Simulation summary

According to DFT (r2SCAN), rhombohedral WTeO<sub>6</sub> (R-3) (at 600 kelvin) has a lattice thermal conductivity (a) of 12 W/(m K), a lattice thermal conductivity (b) of 12 W/(m K) and a lattice thermal conductivity (c) of 16 W/(m K).

At the DFT (r2SCAN) level, orthorhombic AlIn<sub>2</sub>N<sub>3</sub> (Cmc2<sub>1</sub>) (at 600 kelvin) shows a lattice thermal conductivity of 20 W/(m K), an isotopically pure lattice thermal conductivity of 20 W/(m K), a lattice thermal conductivity in 100 nm grains of 8.4 W/(m K), a lattice thermal diffusivity of 7.1 mm²/s, an isochoric heat capacity of 2.78 MJ/(m³ K) and a heat capacity weighted anharmonic linewidth percent of frequency of 0.90.

At the DFT (r2SCAN) level, rhombohedral AuCoS<sub>2</sub> (R-3m) (at 600 kelvin) shows a lattice thermal conductivity of 14 W/(m K), an isotopically pure lattice thermal conductivity of 14 W/(m K), a lattice thermal conductivity in 100 nm grains of 9.4 W/(m K), a lattice thermal diffusivity of 5.9 mm²/s, an isochoric heat capacity of 2.36 MJ/(m³ K) and a heat capacity weighted anharmonic linewidth percent of frequency of 5.6.

According to DFT (r2SCAN), Sc2In4O9 (P-3c1) (at 600 K) has a lattice thermal conductivity of 4.9 W/(m K), an isotopically pure lattice thermal conductivity of 4.9 W/(m K), a lattice thermal conductivity in 100 nm grains of 3.4 W/(m K), a lattice thermal diffusivity of 1.6 mm²/s, an isochoric heat capacity of 3.13 MJ/(m³ K) and a heat capacity weighted anharmonic linewidth percent of frequency of 4.1.

According to r2SCAN+rVV10, orthorhombic AlLaBa<sub>2</sub>Te<sub>5</sub> (Cmc2<sub>1</sub>) (at 300 kelvin) has a lattice thermal conductivity (a) of 2.2 W/(m K), a lattice thermal conductivity (b) of 0.59 W/(m K) and a lattice thermal conductivity (c) of 0.83 W/(m K).

At the DFT (r2SCAN) level, CaV2O6 (C2/m) (at 300 K) shows a lattice thermal conductivity of 4.1 W/(m K), an isotopically pure lattice thermal conductivity of 4.1 W/(m K), a lattice thermal conductivity in 100 nm grains of 3.5 W/(m K), a lattice thermal diffusivity of 1.7 mm²/s, an isochoric heat capacity of 2.46 MJ/(m³ K) and a heat capacity weighted anharmonic linewidth percent of frequency of 3.7.

According to DFT (r2SCAN), monoclinic Ru<sub>2</sub>Eu<sub>5</sub>O<sub>12</sub> (C2/m) (at 300 kelvin) has a lattice thermal conductivity (a) of 7.9 W/(m K), a lattice thermal conductivity (b) of 10 W/(m K) and a lattice thermal conductivity (c) of 7.2 W/(m K).

According to r2SCAN+U, monoclinic VCa<sub>5</sub>O<sub>6</sub> (C2/m) (at 600 kelvin) has a lattice thermal conductivity of 8.3 W/(m K), an isotopically pure lattice thermal conductivity of 8.4 W/(m K), a lattice thermal conductivity in 100 nm grains of 5.5 W/(m K), a lattice thermal diffusivity of 2.8 mm²/s, an isochoric heat capacity of 3.02 MJ/(m³ K) and a heat capacity weighted anharmonic linewidth percent of frequency of 3.4.

At the DFT (r2SCAN) level, La3MnAlS7 (P63) (at 300 K) shows a lattice thermal conductivity of 1.8 W/(m K), an isotopically pure lattice thermal conductivity of 1.8 W/(m K), a lattice thermal conductivity in 100 nm grains of 1.2 W/(m K), a lattice thermal diffusivity of 1.1 mm²/s, an isochoric heat capacity of 1.64 MJ/(m³ K) and a heat capacity weighted anharmonic linewidth percent of frequency of 2.4.

At the DFT (r2SCAN) level, trigonal PdZnSrF<sub>6</sub> (P312) (at 300 kelvin) shows a lattice thermal conductivity (a) of 2.9 W/(m K), a lattice thermal conductivity (b) of 2.9 W/(m K) and a lattice thermal conductivity (c) of 2.6 W/(m K).

At the DFT (r2SCAN) level, Ca2TiO4 (Fddd) (at 300 K) shows a lattice thermal conductivity of 5.2 W/(m K), an isotopically pure lattice thermal conductivity of 5.2 W/(m K), a lattice thermal conductivity in 100 nm grains of 4.0 W/(m K), a lattice thermal diffusivity of 2.3 mm²/s, an isochoric heat capacity of 2.25 MJ/(m³ K) and a heat capacity weighted anharmonic linewidth percent of frequency of 2.7.

According to r2SCAN+rVV10, rhombohedral HgK<sub>2</sub>Rb<sub>2</sub>Sb<sub>2</sub> (R-3m) (at 300 kelvin) has a lattice thermal conductivity of 0.80 W/(m K), an isotopically pure lattice thermal conductivity of 0.81 W/(m K), a lattice thermal conductivity in 100 nm grains of 0.58 W/(m K), a lattice thermal diffusivity of 0.89 mm²/s, an isochoric heat capacity of 0.90 MJ/(m³ K) and a heat capacity weighted anharmonic linewidth percent of frequency of 4.1.